Pd_{Li} in Li2Sn2Se3 (space group No. 2) (sublattice concentration 1/10) was studied in HSE06 (remark: doubtful: it includes the strain energy of another functional's geometry), where its energy of substitution equals 2.23 eV. Within HSE06, Pt substituting for Rh (site 3 of 3) in Y4Rh3Pd (space group P4/mmm) (1 in 12) is found to have an energy of substitution of -0.52 eV. The (10-11) face of Ta6Co7 μ phase (thickness t = 12.3 Å) was studied in HSE06, where its density of states within about 0.2 eV of the Fermi energy equals 0.581 states/eV per atom. Pd4Ni2Ge2Si (space group No. 38) was studied in PBEsol, where its density of states within about 0.4 eV of the Fermi energy equals 0.278 states/eV per atom.